Simulation summary

formula & system & method & remark & stable charge state for E$_F$ at the electrode Fermi level [e] & Bader charge transfer from defect to electrode, in electrons gained by the electrode & d$_{min}$ of the H atom (bond to Hf) [angstrom] & net atomic charge of H from Bader analysis [e] \\
\hline
H on O's site in a stack of monoclinic HfO$_2$(010) between TiN(001) electrodes & interface #1, 9.9 Å from the electrode's outermost atomic layer, in the monoclinic phase of HfO$_2$, CN = 3 (Hf), 9.4×10¹³/cm² & HSE & one site in one model & 1 & 0.46 & 2.1 & -0.64 \\